First-principles data

formula & space group & system & method & result \\
\hline
ZrDy$_{14}$CaSe$_6$S$_{18}$ & C2, No. 5 & gap: G0W0, wavelength: 589, thickness: 500 & r2SCAN with independent particles and G0W0's gap, at long wavelengths & n(0) (IPA) 2.34; zero-frequency birefringence at the independent-particle level 0.074 \\
Al$_5$GaInSb$_6$As & P1, No. 1 & - & r²SCAN & crystal density 4.60 g/cm3; formation energy ΔE$_{cp}$ relative to the most competing phases 17 meV per atom; crystal binding energy relative to isolated atoms 3.25 eV atom⁻¹ \\